Simulation summary

W(110) (bare) against a-Si3N4 terminated by NH2 at 4.3 per nm² and NH at 4.3 per nm², initial uptake of bis(tert-butylimido)bis(dimethylamido)molybdenum after the inhibitor aniline (100 Pa; a layer with a one-molecule gap in each cell wherever it stays), precursor pressure of 10 Pa
functional: transition-state theory on rev-vdW-DF2//r2SCAN+rVV10 (no better than guessing on published processes)
remark: this method missed its lab check on sticking probabilities; first steps on ideal surfaces, not a film's selectivity; one patch of a glass that a learned potential made; the limits are for a further step that takes 1 s or no time; the slab has a lower form; this approach missed its lab check on selectivity; uptake on W(110) may be too high
log10 uptake-rate ratio, W(110) over Si3N4, at 350 °C (lower bound): 6.0
orders of magnitude by which uptake on W(110) is faster than on Si3N4 at 350 °C, upper limit: 7.6